[PBEsol+D3(BJ)] AlBPSb (P3m1), at 3 GPa: m_e* = 0.26 m₀
[DFT-PBEsol] Ta2TiN3 (P-6m2): ΔH_f = -1.43 eV per atom
[DFT (LDA)] MoB (P-6m2): electronic DOS in a window of about ±0.2 eV centered on the Fermi energy = 0.891 states/eV per atom, mean Fermi velocity ⟨v_F⟩ = 4.304 10⁵ m/s
[DFT-PBEsol] Mo2Ta (I4/mmm): Debye characteristic temperature from elastic data = 396.3 K
[DFT-PBEsol] TaRuBa2O6 (Fm-3m): aggregate compressional wave velocity V_P = 6.173 km/s, shear sound speed (polycrystalline) = 3.403 km/s, Debye characteristic temperature from elastic data = 479.7 K
[DFT-PBEsol] C15 Pt2Sr: electrical resistivity at 300 K = 27.2 micro-ohm cm
[DFT-PBEsol] GeC (R-3m), (0001) plane strained biaxially by +2.4%, remaining dimensions unchanged: ⟨d_NN⟩ = 1.799 Å, minimum first-shell coordination distance d_min of Ge = 2.034 Å, d_max from Ge to its first coordination shell = 2.034 Å
[PBE+D2] C (Fd-3m), [001] axis strained uniaxially by +0.8%: m_e* = 0.40 m₀; vs observed: unstrained C (diamond, Fd-3m): electron mass = 0.386 m_e (single crystal, conductivity, time-resolved cyclotron resonance)
[DFT-PBEsol] AlCuAgTi (P4mm) (remark: without LO-TO splitting): highest Γ-point phonon frequency = 309 cm-1
[SCAN] fcc La: electronic DOS in a window of about ±0.2 eV centered on the Fermi energy = 1.702 states/eV per atom, mean Fermi velocity ⟨v_F⟩ = 4.693 10⁵ m/s
[DFT-PBEsol] BeSO4 (I-4), biaxial ε_∥ = -2.4%, (001) plane: isotropic shear modulus μ (Hill approximation) = 34.94 GPa, Young's modulus (Voigt–Reuss–Hill average) = 79.13 GPa, elastic stiffness constant C11 = 83.20 GPa, elastic stiffness constant C12 = -18.61 GPa, elastic stiffness constant C13 = 30.04 GPa
[DFT-r2SCAN] In2La (P63/mmc) (remark: doubtful): calculated electronic band gap = 0.00 eV